We ran r2SCAN+rVV10 on Pm-3m PbTiO3(100) on I-4 Cu2ZnSnS4(001), fit 2 and found that its ideal work of separation is 2.31 J/m2 and its minimum atom–atom distance between film and substrate is 2.07 Å. We ran r2SCAN+rVV10 on CaO2H2(0001) covered by NbSi2(0001) (remark: this method failed a lab check: work of separation) and found that its ideal work of separation is 0.511 J/m2. When SrAs2O6 (space group P-31m) is calculated with r²SCAN, the E_form is -1.93 eV atom⁻¹. We ran r²SCAN on the Y2Ga7 (021) surface (space group C2/m) and found that its surface energy is 0.84 J/m2. We ran r2SCAN+rVV10 on cubic C(100) covered by Ti2AlC(0001), lattice match 2 (remark: this method failed a lab check: work of separation) and found that its ideal work of separation is 5.92 J/m2. We ran r2SCAN+rVV10 on Sr2Nb5O9(001) covered by InBi(001) and found that its ideal work of separation is 0.744 J/m2, its minimum atom–atom distance between film and substrate is 3.13 Å and its contact potential difference is 2.44 eV. When K2PtCl6(100) covered by YSb(100) is calculated with r2SCAN+rVV10, the minimum atom–atom distance between film and substrate is 3.03 Å and the interfacial dipole energy is -0.00348 eV. When Fm-3m NiSi2(111) on Pnma NiSi(011) is calculated with r2SCAN+rVV10, the ideal work of separation is 2.47 J/m2, the minimum atom–atom distance between film and substrate is 2.30 Å and the contact potential difference is -0.121 eV. When Nb/Si(111) is calculated with r²SCAN, the γ_int is -0.259 J/m2. We ran r2SCAN+rVV10 on K2PdCl4(100) covered by K2PtCl4(100), lattice match 2 and found that its ideal work of separation is 0.547 J/m2, its minimum atom–atom distance between film and substrate is 3.17 Å and its interfacial dipole energy is 0.167 eV. We ran r2SCAN+rVV10 with HSE06 band edges on P-3m1 BaMg2As2(0001) on Fm-3m CaF2(111) and found that its valence band offset Ev(BaMg2As2) − Ev(CaF2) is 6.31 eV and its conduction band offset Ec(BaMg2As2) − Ec(CaF2) is -1.61 eV. When 1L-MoxW1−xTe2 (x = 0.5)/1L-GaTe is calculated with r2SCAN+rVV10, the interlayer binding energy per unit area is 14.1 meV Å⁻², the interlayer distance is 3.90 Å and the interface dipole potential step is 0.0251 eV. When Pnma PrScO3(001) on Fm-3m Mg2Sn(110) is calculated with r2SCAN+rVV10 with HSE06 band edges (remark: 4f levels left out), the valence band offset Ev(PrScO3) − Ev(Mg2Sn) is -4.36 eV and the conduction band offset Ec(PrScO3) − Ec(Mg2Sn) is 1.66 eV. When IrRu on amorphous Al2O3 is calculated with r²SCAN (remark: a learned potential made the glass; this method failed a lab check: effective work function on HfO₂), the effective workfunction Φ_eff is 4.54 eV. When Al3Sc(111) on CaF2(111) (fluorite structure) is calculated with r2SCAN+rVV10, the interfacial distance is 2.15 Å. We ran r2SCAN+rVV10 with HSE06 band edges on the LaYO3(110)/MgNb2O6(100) heterojunction and found that its valence band offset Ev(LaYO3) − Ev(MgNb2O6) is 0.837 eV and its conduction band offset Ec(LaYO3) − Ec(MgNb2O6) is 2.01 eV. When PdGe/InAlP2(001) is calculated with r2SCAN with HSE06 band edges (remark: this method failed a lab check: a barrier's change between two contacts on one III–V crystal; this method failed a lab check: a barrier's change between two nitrides or other such compounds on Si or Ge), the electron barrier height is 1.39 eV and the hole barrier height is 0.839 eV. We ran r²SCAN on β-Mo2N and found that its magnetic moment per atom is 0.00 μ_B/atom. We ran r2SCAN+rVV10 on SrPd5(0001) covered by TaB2(0001) and found that its ideal work of separation is 5.23 J/m2, its minimum atom–atom distance between film and substrate is 2.69 Å and its contact potential difference is -0.193 eV. When 1L-WSi2N4/1L-WTe2 is calculated with r2SCAN+rVV10 with HSE06 band edges, the conduction band offset Ec(WSi2N4) − Ec(WTe2) is 0.574 eV. We ran r2SCAN+rVV10 on IrO2(110) covered by LaSe(100) and found that its ideal work of separation is 3.52 J/m2, its minimum atom–atom distance between film and substrate is 2.41 Å and its contact potential difference is -3.83 eV. When VH2(111) covered by TaGe2(0001) is calculated with r2SCAN+rVV10, the ideal work of separation is 2.79 J/m2, the minimum atom–atom distance between film and substrate is 1.96 Å and the contact potential difference is 0.0586 eV. We ran r²SCAN on TaSi2 on ZnS(001) and found that its γ_int is 1.41 J/m2. When Im-3m Na(100) on P42/mnm GeO2(100), fit 2 is calculated with r2SCAN+rVV10, the minimum atom–atom distance between film and substrate is 2.31 Å and the interfacial dipole energy is -2.68 eV.